Calculated properties

When BaNi5Sb3 (space group Cmcm) is calculated with DFT-r2SCAN, the modulus of rigidity (G) is 36 GPa and the E-modulus is 98 GPa.

We ran r2SCAN+U on ZnCrF5 (space group C2/c) and found that its modulus of rigidity (G) is 35 GPa and its E-modulus is 88 GPa.

We ran r2SCAN+U on HoCrTeO6 (space group P-31c) and found that its modulus of rigidity (G) is 84 GPa and its E-modulus is 216 GPa.

We ran r2SCAN+rVV10 on Nb3AsTe3 (space group P63/m) and found that its modulus of rigidity (G) is 50 GPa and its E-modulus is 123 GPa.

We ran DFT-r2SCAN on Ga2Hf5N3 (space group R-3m) and found that its modulus of rigidity (G) is 122 GPa and its E-modulus is 300 GPa.

We ran r2SCAN+rVV10 on RbInTe2 (space group I4/mcm) and found that its modulus of rigidity (G) is 13 GPa and its E-modulus is 33 GPa.

When ErAgTe2 (space group P3m1) is calculated with r2SCAN+rVV10, the modulus of rigidity (G) is 13 GPa and the E-modulus is 36 GPa.

We ran DFT-r2SCAN on Cu2CdGeSe2S2 (space group C2) and found that its modulus of rigidity (G) is 27 GPa and its E-modulus is 72 GPa.

We ran DFT-r2SCAN on Co2MnAl (space group Fm-3m) and found that its modulus of rigidity (G) is 118 GPa and its E-modulus is 295 GPa.

We ran r2SCAN+rVV10 on NbS3-HP (space group P21/m) and found that its modulus of rigidity (G) is 31 GPa and its E-modulus is 75 GPa.

We ran DFT-r2SCAN on antiperovskite Ti3TlN and found that its modulus of rigidity (G) is 72 GPa and its E-modulus is 186 GPa.

When Ba3Fe3SbSi2O14 (space group P321) is calculated with r2SCAN+U, the modulus of rigidity (G) is 38 GPa and the E-modulus is 102 GPa.

We ran DFT-r2SCAN on Ba2Pt3 (space group P-3m1) and found that its modulus of rigidity (G) is 13 GPa and its E-modulus is 34 GPa.

We ran r2SCAN+rVV10 on HfH2S (space group R3m) and found that its modulus of rigidity (G) is 89 GPa and its E-modulus is 217 GPa.

We ran r2SCAN+U on potassium chromite (space group P63/mmc) and found that its modulus of rigidity (G) is 79 GPa and its E-modulus is 196 GPa.

We ran DFT-r2SCAN on sodium orthoantimonate (space group P2/c) and found that its modulus of rigidity (G) is 51 GPa and its E-modulus is 127 GPa.

We ran DFT-r2SCAN on Sc2Zr3Ge4 (space group Pnma) and found that its modulus of rigidity (G) is 52 GPa and its E-modulus is 135 GPa.

We ran DFT-r2SCAN on ScTiN2 (space group C2/m) and found that its modulus of rigidity (G) is 190 GPa and its E-modulus is 456 GPa.

When Sn2SiS6 (space group C2/c) is calculated with r2SCAN+rVV10, the modulus of rigidity (G) is 12 GPa and the E-modulus is 28 GPa.

We ran DFT-r2SCAN on V4AlSn (space group P3m1) and found that its modulus of rigidity (G) is 65 GPa and its E-modulus is 165 GPa.

When Sr3Pd2As3 (space group Cmcm) is calculated with DFT-r2SCAN, the modulus of rigidity (G) is 33 GPa and the E-modulus is 84 GPa.

When Cs2TcF6 (space group P-3m1) is calculated with DFT-r2SCAN, the modulus of rigidity (G) is 12 GPa and the E-modulus is 32 GPa.

We ran DFT-r2SCAN on α-Sr2VO4 (space group I4/mmm) and found that its modulus of rigidity (G) is 78 GPa and its E-modulus is 200 GPa.

When Mg2GeSiN4 (space group Pc) is calculated with DFT-r2SCAN, the modulus of rigidity (G) is 102 GPa and the E-modulus is 256 GPa.

We ran DFT-r2SCAN on Fe7Ga (space group I4/mmm) and found that its modulus of rigidity (G) is 60 GPa and its E-modulus is 160 GPa.

When rubidium beryllium fluoroborate (space group R32) is calculated with r2SCAN+rVV10, the modulus of rigidity (G) is 40 GPa and the E-modulus is 98 GPa.

When Nb2Zn3Al (space group R-3m) is calculated with DFT-r2SCAN, the modulus of rigidity (G) is 108 GPa and the E-modulus is 263 GPa.

When orthorhombic perovskite sodium antimonate is calculated with DFT-r2SCAN, the modulus of rigidity (G) is 107 GPa and the E-modulus is 259 GPa.

We ran DFT-r2SCAN on K2NiF4-type barium orthoplumbate and found that its modulus of rigidity (G) is 48 GPa and its E-modulus is 123 GPa.

We ran DFT-r2SCAN on Mg3Ge2O5(OH)4 (space group P31m) and found that its modulus of rigidity (G) is 28 GPa and its E-modulus is 73 GPa.

When TiVN2 (space group R-3m) is calculated with DFT-r2SCAN, the modulus of rigidity (G) is 192 GPa and the E-modulus is 467 GPa.

We ran r2SCAN+U on orthorhombic vanadium(V) oxide (space group Pmmn) and found that its modulus of rigidity (G) is 35 GPa and its E-modulus is 88 GPa.